Calculated properties

KCaCrO4 (space group P2_1/m) was studied in r2SCAN+U, where its hole mass (along b) equals 4.2 m_e and its hole mass (at 8° from a) equals 48 m_e.
Within r2SCAN, AgGeNbO5 (space group C2/c) is found to have a hole mass (at 18° from the normal to the bc plane) of 3.8 m_e, a hole mass (along b) of 6.0 m_e and a hole mass (at 18° from c) of 7.2 m_e.
FePO4·H2O (space group C2/c) was studied in r2SCAN+U, where its hole mass (at 19° from c) equals 1.7 m_e, its hole mass (along b) equals 2.5 m_e and its hole mass (at 19° from the normal to the bc plane) equals 5.8 m_e.
Within r2SCAN, CsDy(SO4)2 (space group P-3) is found to have a hole mass (in the ab plane) of 9.9 m_e and a hole mass (along c) of 14 m_e.
C5H7Cl2N5O (space group Pnma) was studied in r2SCAN+rVV10, where its hole mass (along b) equals 1.5 m_e.
Within r2SCAN+rVV10, C16H22N10O10 (space group P-1) is found to have a hole mass (along a) of 20 m_e.
RbNaCeF6 (space group P-31c) was studied in r2SCAN, where its hole mass (in the ab plane) equals 20 m_e and its hole mass (along c) equals 42 m_e.
Within r2SCAN+rVV10, Ba6SeS5 (space group C2/m) is found to have a hole mass (at 10° from [10−1]) of 0.84 m_e, a hole mass (along b) of 0.95 m_e and a hole mass (at 10° from [101]) of 0.96 m_e.
C12H12N2O2S2 (space group P-1) was studied in r2SCAN+rVV10, where its hole mass (at 6° from [1−1−1]) equals 12 m_e and its hole mass (at 17° from the normal to the bc plane) equals 30 m_e.
LiTlThCl6 (space group P-31c) was studied in r2SCAN+rVV10, where its hole mass (in the ab plane) equals 1.1 m_e and its hole mass (along c) equals 0.72 m_e.
Within r2SCAN+rVV10, Ba2InAlSe5 (space group Cmc2_1) is found to have a hole mass (along a) of 0.70 m_e, a hole mass (along c) of 2.6 m_e and a hole mass (along b) of 3.2 m_e.
Within r2SCAN+rVV10, C2H10Li2N2O8S2 (space group C2/c) is found to have a hole mass (along b) of 18 m_e, a hole mass (at 29° from [101]) of 35 m_e and a hole mass (at 4° from [10−1]) of 43 m_e.